Calculated properties

[r2SCAN meta-GGA] In2GaN3 (space group I-4m2, tetragonal): lowest optical phonon frequency at Γ (imaginary shown as negative) = 104.6 cm-1, orientation-averaged phonon thermal conductivity at 300 K = 70.75 W/m·K, κ_lat ⊥ c at 300 K = 78.10 W/m·K, κ_ph ∥ c at 300 K = 56.03 W/m·K, lattice thermal conductivity (κ_xx + κ_yy + κ_zz)/3 at 300 K with one isotope per element = 73.19 W/m·K
[PET-OMat-S (machine-learned potential)] CdHgSSe (space group P3m1) (remark: without LO-TO splitting): highest-frequency Γ mode without LO–TO splitting = 266 cm-1